Computed values

half-Heusler ZrNiSn (space group F-43m) was studied in DFT-r2SCAN (remark: signs depend on the cell's orientation), where its piezoelectric charge coefficient d14 equals -1.2 pC/N.

Within r²SCAN+rVV10, InS (space group R3m) (at 300 K) is found to have a median heat-carrier MFP of 77 nm, a median group velocity of heat-carrying phonons of 1.8 km/s and a median lifetime of heat-carrying phonons of 39 ps.

Y2Pd2In (space group P4/mbm) was studied in DFT-r2SCAN, where its intrinsic resistivity at 300 K equals 38.0 μΩ·cm.

Within r²SCAN+U, LiGaV4O8 (space group I-4) is found to have an rms displacement of O along c at 298 K of 0.069 Å and a 298 K rms displacement ⟨u_⊥c²⟩^(1/2) of oxygen atoms of 0.070 Å.